CH5FO4PSc in P212121 by r²SCAN+rVV10 -> mean electron mass 7.10 m_e